Calculated properties

## Br substituting for Se in free-standing monolayer GaSe
dielectric-dependent range-separated hybrid r²SCAN results
remark: such values missed their lab check
donor level (+/0) above Ev: 2.34 eV
donor level (+/0) below Ec: 1.40 eV
vacuum-aligned ε(+1/0): -4.46 eV
acceptor level (0/-) above Ev: 2.69 eV
acceptor level (0/-) below Ec: 1.05 eV
vacuum-aligned ε(0/-1): -4.11 eV

## the gas-phase reaction Co(guan)3 → Co(guan)2 + guan, guan: N,N'-diisopropyl-2-dimethylamidoguanidinato
PBE0-D3(BJ) results
remark: not checked against measurements; the functionals disagree widely; a ground state's spin is unsure
DH_298 (bond dissociation enthalpy): 103.2 kJ mol⁻¹
reaction entropy at 298 K and 1 bar: 292 J/(mol K)

## reaction cyclo[CH2CH2CH2CHCHCH]* → chd* + H* on Si-terminated tetragonal MoSi2(112), chd: 1,3-cyclohexadiene
harmonic transition-state theory on rev-vdW-DF2 results
remark: this method missed its lab check on barriers; the barrier may be too low, as DFT didn't follow the whole path
log10 k_fwd (s⁻¹) at 200 °C: 5.7
log10 k_fwd (s⁻¹) at 300 °C: 7.1
log10 k_fwd (s⁻¹) at 400 °C: 8.2
log10 of the reverse reaction rate per site in s⁻¹ at unit coverages and 300 °C: 3.5

## isolated neutral N–Ir atom pair, lowest-energy state found, μ > 0 for Ir(δ+) polarity
scalar-relativistic r²SCAN results
electric dipole moment at an internuclear distance of 0.2 Å: -0.61 D
electric dipole moment at an internuclear distance of 0.25 Å: -1.05 D
electric dipole moment at an internuclear distance of 0.3 Å: -1.34 D
electric dipole moment at an internuclear distance of 0.35 Å: -0.50 D
electric dipole moment at an internuclear distance of 0.4 Å: 0.06 D
electric dipole moment at an internuclear distance of 0.45 Å: 0.28 D

## α-cristobalite SiO2(101) with 4.9 single silanols per nm², reaction O-Hf(C5H5)(NMe2)2* → O-HfH(C5H5)(NMe2)* + MeN=CH2 (β-hydride elimination; following O-H* + HfCp(NMe2)3 → O-Hf(C5H5)(NMe2)2* + HNMe2; the grafted Hf is bonded to one O of the surface), 1.63 nm² cell
HSE06-D3(BJ)//r²SCAN+rVV10 results
remark: not checked against measurements; a lower path may exist
forward reaction barrier, Ea,fwd: 2.17 eV
reverse activation energy from the adsorbed products: 0.52 eV
overall activation energy, largest rise from any state to a later one, with desorption included: 2.37 eV

## amorphous Al2O3 on amorphous In3GaZn2O8, O vacancy with added 2 H (charge +4; 0.3 Å into the amorphous In3GaZn2O8 from the interface; nearest its centre are O at 2.0 Å, In at 2.2 Å and O at 2.3 Å) in a stack
PBEsol on HSE06 geometries results
remark: atoms' shifts narrowly missed their lab check; one small model of the interface; includes a wider rearrangement of the stack; the passivant doesn't stay bonded at the defect; a lower structure may be missing
defect-induced initial-state ΔEB(O 1s) for one atom at a distance of 2.8 Å from the defect center: 0.90 eV
defect-induced initial-state ΔEB(Al 2p) for one atom at a distance of 2.9 Å from the defect center: 1.30 eV
defect-induced initial-state ΔEB(O 1s) for one atom at a distance of 3.0 Å from the defect center: 0.36 eV
defect-induced initial-state ΔEB(O 1s) for one atom at a distance of 3.2 Å from the defect center: 0.81 eV
defect-induced initial-state ΔEB(Al 2p) for one atom at a distance of 3.2 Å from the defect center: 1.34 eV
defect-induced initial-state ΔEB(Zn 2p) for one atom at a distance of 4.0 Å from the defect center: 0.33 eV

## gaseous PtI4, name: platinum tetraiodide
B2GP-PLYP-D3(BJ)//ωB97X-D3(BJ) results
remark: not checked against measurements
adiabatic ionisation potential (AIP) for forming the rearranged cation: 8.38 eV
adiabatic electron affinity (EA_a): 4.14 eV

## polar orthorhombic (Pca21) ZrO2 with Al on 6.25% of the cation sites and compensating vacancies on 1.56% of the O sites, (111) film at 0% biaxial strain, one quasi-random Zr30Al2O63 cell, single domain, axis 1 the long one and 3 along the polarization as counted from fluorite
r²SCAN results
remark: not checked against measurements
piezoelectric modulus e31: -1.25 C/m²
piezoelectric modulus e32: -1.86 C/m²
piezoelectric modulus e15: -0.17 C/m²
piezoelectric modulus e24: 1.05 C/m²

## reaction Rh(CH2CHCH2)3(a) → Rh(CH2CHCH2)2(CH2CCH2)(a) + H(a) on RhSi(011) in the MnP structure with Si termination (axes b < a < c)
optB88-vdW//rev-vdW-DF2 results
remark: this method puts whole depositions too far uphill
ΔEr (each adsorbed species calculated separately): -1.19 eV

## (0001) surface of β-Si3N4 with NH2 and NH coverages of 6.0 and 6.0 nm⁻², N atom (in AlClH2N; bonded to 2 H and Al; accepting an H bond from N, donating an H bond to N) of the adsorbed product of the step N-AlMeCl* + NH3 → N-AlCl(NH2)* + CH4 (earlier: AlMe2Cl monomer binds at N-H and loses Me as CH4), θ = 0.67 nm⁻²
PBEsol ΔSCF on r²SCAN+rVV10 geometries results
remark: not checked against measurements; the product may have lower forms
nitrogen 1s core-electron binding energy shift (ΔCEBE) from N bonded to 3 H in gaseous NH3: -4.48 eV

## one titanium atom incorporated on the aluminum sublattice of IrAl at 4.4 Å below the Al/Ir-terminated (110) face
r²SCAN+rVV10 on rescaled rev-vdW-DF2 geometries results
remark: the same calculation in rev-vdW-DF2 missed its lab check on pure metals
substitution energy E_sub (Ti on the Al site, elemental solid reference states): -0.01 eV

## hydroxylated m-ZrO2(-111) slab carrying 4.5 bridging OH per nm², reaction O-H* + Ru(tmm)(CO)3 → O-Ru(CO)3(tmm·H)* (Ru(tmm)(CO)3 = tricarbonyl(trimethylenemethane)ruthenium) at a full inhibitor layer of butanethiol (bound by BuSH + OH* → C4H9S* + H2O; 3.0 per nm²), less one molecule per cell,, surface cell area 1.33 nm²
HSE06-D3(BJ)//r²SCAN+rVV10 results
remark: not checked against measurements; other bonds change too
reaction energy to the adsorbed products, relative to the separated reactants: -0.20 eV

## diamond cubic Si in Fd-3m, Te on Si's site next to interstitial C, charge +2, atom: Te with 4 Si at 2.58 to 3.19 Å, part of the defect
HSE06 ΔSCF on r²SCAN geometries results
remark: such values missed their lab check, which had only other elements; one k-point can split like atoms by about 0.3 eV
Te 3d core-level binding energy shift relative to substitutional Te on the Si site in charge state +2: -0.72 eV

## Cu2O(100) with 5.6 bridging OH per nm² (a model of copper's native oxide), reaction [C2H5O]* + Ru(tmm)(CO)3 → [C2H5O]Ru(tmm)(CO)2* + CO (Ru(tmm)(CO)3 = tricarbonyl(trimethylenemethane)ruthenium) at a full inhibitor layer of ethanol (bound by EtOH + OH* → C2H5O* + H2O; 5.6 per nm²), less one molecule per cell,, 1.43 nm² cell, gas at 10 Pa
transition-state theory on r²SCAN+rVV10 results
remark: not checked against measurements; a higher saddle may lie on the way; a surface atom is drawn up, over an unknown barrier; an unconfirmed saddle; with estimated vibrations
log10 of the prefactor of the reaction from the adsorbed state in s⁻¹ at 250 °C: 12.4
log10 of the forward rate constant from the adsorbed state (s⁻¹) at 250 °C: -13.5

## substrate-free film of 6 cation planes cut parallel to (100) from a halite-type ZnO crystal (Fm-3m), pristine surface
one-shot HSE06 on r²SCAN+rVV10 orbitals and geometries results
remark: not checked against measurements; the k-mesh can miss a band edge
ionization energy averaged over both surfaces: 6.19 eV
χ (mean of both faces): 3.65 eV
calculated bandgap energy (counting any surface states): 2.54 eV

## alpha-OSn in P4/nmm, No. 129, B at the Sn position, growth conditions chosen to minimise the dopant's formation energy, chemical potentials of -2.13 eV (B) and 0 eV (Sn) referenced to the elements
r²SCAN+rVV10 with HSE06 band edges + a hydrogenic model with r²SCAN's band mass results
remark: an unsure finite-size correction; not checked against measurements
charge-state 0 formation energy (EF at the VB maximum): 1.95 eV

## reaction 3 IrF6(g) + 11/2 SiH2Cl2(g) → Ir3Si(s) + 9/2 SiF4(g) + 11 HCl(g)
ωB97M-V with measured sublimation enthalpies and rev-vdW-DF2's formation energy of the solid results
remark: this method missed its lab check
ΔH(298 K) of reaction: -39.42 eV

## dissociation of adsorbed AlH2Br into adsorbed AlHBr and H on W(110)
harmonic transition-state theory on rev-vdW-DF2 results
remark: this method missed its lab check on barriers
log10 k_fwd (s⁻¹) at 200 °C: 12.9
log10 k_fwd (s⁻¹) at 300 °C: 12.9
log10 k_fwd (s⁻¹) at 400 °C: 12.9
log10 of the reverse reaction rate per site in s⁻¹ at unit coverages and 300 °C: 11.2
reactive sticking coefficient at 300 °C (log10): 0.0

## MoO2F + HF abstraction channel of the gas-phase H + MoO2F2 reaction
ωB97X-D3(BJ) results
molar activation entropy from infinitely separated reactants along the doublet reaction path at 1 bar and 298 K: -92.9 J/(mol K)
ΔZPE‡ (doublet, relative to separated reactants): 9.5 kJ mol⁻¹

## electron-impact ion-pair formation from gas-phase Se(CF3) giving CF3⁺ + Se⁻
B2GP-PLYP-D3(BJ)//ωB97X-D3(BJ) results
remark: not checked against measurements
thermochemical threshold Eth(0 K): 9.66 eV

## oxygen interstitial in an amorphous HfO2 capacitor stack with TiN(111) electrodes and 5.2 additional O atoms per nm², distance to the outermost electrode plane 1.3 Å, interface 2, sheet density 8.6×10¹³ cm⁻²
LAK results
remark: one site in one model; the defect moves or rebonds away from this site; includes a wider rearrangement of the stack; only its sign was checked against measurements
Δφbn (positive if EWF rises): 0.39 eV

## antipolar Pbca-HfO2 with 6.25% of the host cations replaced by scandium and 1.56% of the oxygen sites left vacant to compensate, on a (001) polar-phase template at -3% epitaxial strain, in its own energetically favored orientation, one Hf30Sc2O63 quasirandom configuration
PBEsol results
remark: not checked against measurements
minimum pseudocubic lattice parameter: 4.867 angstrom
intermediate pseudocubic lattice parameter: 5.064 angstrom
largest of the three pseudocubic cell lengths: 5.261 angstrom

## Ga(OH)2(H2O)-NH2 + H2O2 reaction in water (Ga–N bond oxidation, cluster model of GaN), 3 extra explicit H2O, [etchant] = 1 M, multistep oxidation pathway
LC-ωPBE-D3(BJ)/SMD//B3LYP-D4 results
remark: this method missed its lab check; the change with temperature is unreliable; the metal has fewer neighbors than in many solids, so may react far more easily than its film; the metal may hold too few waters; ωB97M-V's barriers on metals are below measured ones
log10 k (Eyring, per bond, k in s⁻¹, 80 °C, 1 M etchant): -16.6

## second transition state in the aqueous cleavage of the Ge-Ge bond of GeF3-GeH3 (a cluster model of germanium) by HF, 3 further explicit waters, etchant at 1 mol/L, associative path; at this point: Ge-O forms, Ge-Ge breaks and H transfer
B3LYP-D4/C-PCM results
length of the Ge–Ge bond to the leaving group: 2.815 angstrom
magnitude of the imaginary frequency ν‡: 1365 1/cm
Ge···O distance for the bond being formed: 2.031 angstrom
angle θ between the incipient bond and the bond to the leaving group (LG): 98 deg

## interstitial N in a stack of amorphous Al2O3 sandwiched between TiN(001) electrodes, distance to the outermost electrode plane 1.7 Å, interface 1, sheet density 8.6×10¹³ cm⁻²
HSE06 results
remark: one site in one model; includes a wider rearrangement of the stack; not checked against measurements
formation energy with the electron reservoir at the electrode Fermi level and N2 molecules as the atomic reservoir: 0.74 eV

## GaInO4Zn in R3m, No. 160, N at the O position, Wyckoff 3a site, 3-fold coordinated by Ga, mean neighbour distance 1.91 Å
HSE06 results
remark: not converged with the cell's size; a charge may not be stable; the host's gap may be too narrow; not checked against measurements
donor level (+/0) above Ev: 0.07 eV
donor level (+/0) below Ec: 2.96 eV

## beta-Ga2O3, N-C pair (N(O)–C(O)), charge 0, spin 1/2, on the O site with 3 Ga at a mean 1.87 Å and the O site with 3 Ga at a mean 1.87 Å, about Cs symmetry, nucleus: Ga with 5 O at 1.94 to 2.10 Å and 1 N at 2.06 Å, 2.94 Å from the atom with the most spin
PBEsol on HSE06 geometries results
remark: this charge is never the stable one
CQ(⁶⁹Ga): 13.4 MHz
∫(ρ↑ − ρ↓) dV over the atom's Voronoi cell: 0.000 electrons

## cubic Y2O3 in Ia-3, Al on Y's site next to Si on Y's site, charge -1, C1 symmetry, local vibrational mode: the 2nd highest of 5 found about its light atoms
PBEsol at r²SCAN's lattice results
remark: its lab check passed, but had no case like this; the structure may be metastable in r2SCAN
harmonic vibrational wavenumber: 649 1/cm

## corundum (Al2O3), Ag at the Al position, q = -2, Ag relaxed off-site, no electron–phonon scattering, defect density 1e20 cm⁻³, T = 300 K, relaxation time approximation
PBEsol (partly with r²SCAN force constants) + T-matrix and Boltzmann transport results
remark: the same calculation in r2SCAN missed its lab check on dopants that give free carriers; the defect's scattering is probably a little low; may not be converged in the phonon mesh
frequency below which phonons carry 50% of the heat: 5.1 THz
phonon mean-free-path threshold below which 50% of heat conduction occurs: 31 nm

## gas-phase reaction Sn(iPr)4 → Sn(iPr)3 + iPr
PBE0-D3(BJ) results
d(Sn-C) to the leaving ligand in the reactant: 2.182 angstrom
total Wiberg-Mayer bond order to the leaving ligand: 0.84
relaxed bond stiffness (inverse compliance) of the bond being cleaved: 187 N/m
Q_Bader(L), L = leaving ligand, reactant geometry: -0.37 e
electronic dissociation energy to unrelaxed fragments: 292 kJ mol⁻¹

## gaseous GaH2(NH3)⁺, singlet, cation of: amminedihydridogallium
ωB97X-D3(BJ) results
Ga–H distance (center to ligand): 1.532 angstrom
r(Ga-N): 2.065 angstrom
bond angle ∠(H–Ga–H): 146 deg
H–Ga–N angle: 107 deg

## pristine TiN(100), reaction Ru(PhEt)(Et-chd) → Ru(PhEt)* + Et-chd* (Ru(PhEt)(Et-chd) = (1-ethyl-1,4-cyclohexadiene)(ethylbenzene)ruthenium) at a full inhibitor layer of acetic acid (bound by AcOH → C2H3O2* + ½ H2; 5.6 per nm²), less one molecule per cell,, 10 Pa gas pressure, 1.78 nm² cell
transition-state theory on r²SCAN+rVV10 results
remark: not checked against measurements; a spectator ligand has slipped on or left its metal; from a constrained structure, not a true saddle; with estimated vibrations
Arrhenius activation energy of the surface reaction starting from the adsorbed state at 250 °C: 3.16 eV
log10 of the prefactor of the reaction from the adsorbed state in s⁻¹ at 250 °C: 13.9
log10 of the forward rate constant from the adsorbed state (s⁻¹) at 250 °C: -16.5
log10 kr (reverse reaction, kr in s⁻¹) at 250 °C: -17.1
log10 of the reaction probability per surface collision at 250 °C: -25.6